{"formula": "antipolar orthorhombic (Pbca) Hf0.5Zr0.5O2 with Al on 6.25% of the cation sites and H on 3.12% of the anion sites", "case": "stress-free, one quasi-random Hf15Zr15Al2O62H2 cell", "xc": "r2SCAN+rVV10", "Q_Bader(Al), mean [e]": 2.60, "Q_Bader(Hf), mean [e]": 2.72, "Q_Bader(Zr), mean [e]": 2.67, "Q_Bader(H), mean [e]": -0.62, "Q_Bader(O), mean [e]": -1.37}
{"formula": "antipolar Pbca Hf0.5Zr0.5O2 co-doped with 6.25% Al on the cation sublattice and 3.12% Cl on the anion sublattice", "case": "no applied stress, one SQS realization with cell contents Hf15Zr15Al2O62Cl2", "xc": "r2SCAN+rVV10", "Q_Bader(Al), mean [e]": 2.58, "Q_Bader(Hf), mean [e]": 2.72, "Q_Bader(Zr), mean [e]": 2.68, "Q_Bader(O), mean [e]": -1.36, "Q_Bader(Cl), mean [e]": -0.79}
{"formula": "Ca/Hf co-substituted AlN in the layered hexagonal phase, kept flat, with cation-site fractions of 8.33% and 8.33%, respectively", "case": "epitaxially strained to the (0001) plane of the wurtzite phase at -2% biaxial strain, single Al40Ca4Hf4N48 SQS", "xc": "r2SCAN+rVV10", "Q_Bader(Al), mean [e]": 2.51, "Q_Bader(Ca), mean [e]": 1.35, "Q_Bader(Hf), mean [e]": 2.34, "Q_Bader(N), mean [e]": -2.40}
{"formula": "Be/Sn co-substituted AlN in the layered hexagonal phase, kept flat, with cation-site fractions of 25% and 25%, respectively", "case": "no applied stress, one SQS realization with cell contents Al24Be12Sn12N48", "xc": "r2SCAN+rVV10", "Q_Bader(Al), mean [e]": 2.51, "Q_Bader(Be), mean [e]": 1.74, "Q_Bader(Sn), mean [e]": 2.11, "Q_Bader(N), mean [e]": -2.22}
{"formula": "iron-doped AlN, hexagonal BN-like polymorph with planarity enforced, 16.7% cation-site doping", "case": "no applied stress, one SQS realization with cell contents Al40Fe8N48", "xc": "r2SCAN+rVV10", "remark": "an electronic state is unsure", "Q_Bader(Al), mean [e]": 2.53, "Q_Bader(Fe), mean [e]": 1.54, "Q_Bader(N), mean [e]": -2.36}
{"formula": "Al-doped polar orthorhombic ZrO2 (Pca2₁) with Al on 12.5% of cation sites and charge-compensating vacancies on 3.12% of O sites", "case": "(001) thin film under +2% biaxial strain, one quasirandom Zr28Al4O62 supercell", "xc": "r2SCAN+rVV10", "remark": "the polar phase is strongly distorted; a more distorted form of the stress-free polar phase is lower", "Q_Bader(Al), mean [e]": 2.58, "Q_Bader(Zr), mean [e]": 2.68, "Q_Bader(O), mean [e]": -1.38}
{"formula": "tetragonal (P42/nmc) phase of HfO2 with cation-site Al on 6.25% of cation sites and anion-site H on 3.12% of anion sites", "case": "no applied stress, one SQS realization with cell contents Hf30Al2O62H2", "xc": "r2SCAN+rVV10", "remark": "the tetragonal cell is distorted, and is tetragonal only on average", "Q_Bader(Al), mean [e]": 2.59, "Q_Bader(Hf), mean [e]": 2.73, "Q_Bader(O), mean [e]": -1.38, "Q_Bader(H), mean [e]": -0.63}
{"formula": "Ca/Sn co-substituted AlN in the layered hexagonal phase, kept flat, with cation-site fractions of 25% and 25%, respectively", "case": "no applied stress, one SQS realization with cell contents Al24Ca12Sn12N48", "xc": "r2SCAN+rVV10", "Q_Bader(Al), mean [e]": 2.49, "Q_Bader(Ca), mean [e]": 1.43, "Q_Bader(Sn), mean [e]": 2.05, "Q_Bader(N), mean [e]": -2.11}
{"formula": "layered hexagonal (held flat) AlN with Ca on 8.33% of the cation sites and Zr on 8.33% of the cation sites", "case": "clamped to the wurtzite phase's (0001) plane at -1% biaxial strain, one quasi-random Al40Ca4Zr4N48 cell", "xc": "r2SCAN+rVV10", "Q_Bader(Al), mean [e]": 2.51, "Q_Bader(Ca), mean [e]": 1.35, "Q_Bader(Zr), mean [e]": 2.31, "Q_Bader(N), mean [e]": -2.40}
{"formula": "layered hexagonal (held flat) Al0.67Sc0.33N with Mg on 4.17% of the cation sites and Ti on 4.17% of the cation sites", "case": "stress-free, one quasi-random Al28Sc16Ti2Mg2N48 cell", "xc": "r2SCAN+rVV10", "Q_Bader(Al), mean [e]": 2.51, "Q_Bader(Sc), mean [e]": 1.88, "Q_Bader(Ti), mean [e]": 2.07, "Q_Bader(Mg), mean [e]": 1.70, "Q_Bader(N), mean [e]": -2.25}
{"formula": "polar Pca2₁ phase of ZrO2 with 3.12 cat.% Al and 3.12 cat.% V", "case": "no applied stress, one SQS realization with cell contents Zr30AlVO64", "xc": "r2SCAN+rVV10", "Q_Bader(Al), mean [e]": 2.59, "Q_Bader(Zr), mean [e]": 2.69, "Q_Bader(V), mean [e]": 2.36, "Q_Bader(O), mean [e]": -1.34}
{"formula": "zb-AlN:Ca,Sn with Ca on 12.5% and Sn on 12.5% of cation sites", "case": "no applied stress, one SQS realization with cell contents Al36Ca6Sn6N48", "xc": "r2SCAN+rVV10", "Q_Bader(Al), mean [e]": 2.48, "Q_Bader(Sn), mean [e]": 1.96, "Q_Bader(Ca), mean [e]": 1.43, "Q_Bader(N), mean [e]": -2.29}